Task: estimate the PBEsol ΔSCF on r2SCAN+rVV10 geometries result for a C atom (bonded to H and 2 C) of intact adsorbed hexafluoroacetylacetone (enol) on clean (001) face of TiSi2 in the C54 structure (coverage = 0.64/nm2) (remark: its lab check passed, but had no case like this; the thin slab distorts; the surface is metastable, as it has a lower form).
Answer: C 1s binding energy (referenced to the Fermi level, calibrated to one measured line) 284.68 eV

Q: What does HSE06 ΔSCF on r2SCAN+rVV10 geometries give for a C atom (in C9H24HfN3; bonded to 3 H and C; C-C 1.52 Å) of the adsorbed product of the step Hf(NEtMe)4 → Hf(NEtMe)3* + NEtMe* on clean (-111)-oriented monoclinic HfO2 surface (coverage = 0.76/nm2) (remark: its lab check passed, but had no case like this; the product may have lower forms)?
A: The binding energy Eb of the carbon 1s level with respect to the vacuum level of the surface without adsorbates (calibrated to one measured line) is 290.19 eV.

Q: What does r2SCAN ΔSCF on r2SCAN+rVV10 geometries give for a C atom (bonded to 3 H and N; one of 6 alike) of intact adsorbed Al(NMe2)3 on amorphous SiO2 bearing 4.1 OH groups per square nanometer (coverage = 0.69/nm2) (remark: its lab check passed, but had no case like this; one small patch, and a learned potential made the glass; the surface is metastable, as it has a lower form; at best metastable, as a reacted form is lower)?
A: The binding energy Eb of the carbon 1s level with respect to the vacuum level of the surface without adsorbates (calibrated to one measured line) is 290.98 eV.

Task: estimate the RPBE ΔSCF on r2SCAN+rVV10 geometries result for a C atom (in C8H8O2Ru; bonded to O and Ru, and to 3 Ru of the surface; one of 2 alike) of reacted tricarbonyl(1,3-cyclohexadiene)ruthenium (split into C8H8O2Ru (on Ru) and CO (on Ru)) on bare Ru(0001) (coverage 0.99 per nm²) (remark: its lab check passed, but had no case like this; other products may be lower).
Answer: C 1s binding energy (referenced to the Fermi level, calibrated to one measured line) 285.24 eV

Task: estimate the RPBE ΔSCF on r2SCAN+rVV10 geometries result for a C atom (in CO; bonded to O, and to Ir of the surface; one of 2 alike) of reacted W(CO)6 (split into C4O4W (on Ir) and 2 × CO (on Ir)) on pristine iridium (111) substrate (coverage = 0.98/nm2) (remark: its lab check passed, but had no case like this; other products may be lower).
Answer: C 1s binding energy (referenced to the Fermi level, calibrated to one measured line) 285.93 eV

Q: What does r2SCAN ΔSCF on r2SCAN+rVV10 geometries give for a C atom (bonded to 2 H, C and S) of intact adsorbed EtSH on O(2×1)/Mo(110) with threefold-hollow adsorption at θ_O = 0.5 (coverage = 0.89/nm2) (remark: its lab check passed, but had no case like this; at best metastable, as a reacted form is lower)?
A: The C 1s binding energy (referenced to the Fermi level, calibrated to one measured line) is 285.45 eV.

Q: What does HSE06 ΔSCF on r2SCAN+rVV10 geometries give for a C atom (bonded to 2 H, O and C) of intact adsorbed EtOH on non-crystalline Al2O3 carrying 7.2 fluorine atoms per nm² of surface (coverage = 0.90/nm2) (remark: its lab check passed, but had no case like this; one small patch, and a learned potential made the glass; the surface is metastable, as it has a lower form)?
A: The binding energy Eb of the carbon 1s level with respect to the vacuum level of the surface without adsorbates (calibrated to one measured line) is 293.63 eV.

Q: What does HSE06 ΔSCF on r2SCAN+rVV10 geometries give for a C atom (bonded to 3 H and Si; one of 3 alike) of intact adsorbed SiMe3(NMe2) on bare Si(100), with buckled dimers (p(2×2)) (coverage 0.85 per nm²) (remark: its lab check passed, but had no case like this)?
A: The binding energy Eb of the carbon 1s level with respect to the vacuum level of the surface without adsorbates (calibrated to one measured line) is 289.68 eV.